Simulation summary

Task: estimate the DFT-r2SCAN result for Ge5SnN8 in R-3m (remark: doubtful).
Answer: hole mass (harmonic mean over directions) 0.817 m_e

Task: estimate the DFT-HSE06 result for ZnHgCdMgSe₄ in Pm, no. 6.
Answer: calculated smallest direct gap 1.575 eV

Q: What does SevenNet-0 (machine-learned potential) give for TiPtS3Se in P3m1 (remark: doubtful: it includes the strain energy of another functional's geometry)?
A: The energy of formation is -0.71 eV per atom.

Task: estimate the DFT-r2SCAN result for Mg₄Rb₂KCsSb₄ in I4mm, no. 107.
Answer: static permittivity 11.1